{"formula": "monoclinic BaNi2As2", "sg": "C2/m, #12", "xc": "MACE-MPA-0 (machine-learned potential)", "mean atomic volume [Å^3/atom]": 20}